DFT results

a-Sn0.15Si0.46Te0.39 by r²SCAN with HSE06's shift (remark: a learned potential made the glass) -> refractive index (1550 nm) 4.019
a-La0.67Hf0.25Ta0.08O1.705 by r²SCAN+rVV10 (remark: a learned potential made the glass; this method failed its lab check; its conductivities tend to be low) -> κAF at 100 K 0.421 W/m·K, κAF at 150 K 0.556 W/m·K, κAF at 200 K 0.648 W/m·K, κAF at 250 K 0.709 W/m·K, κAF at 400 K 0.799 W/m·K, κAF at 500 K 0.825 W/m·K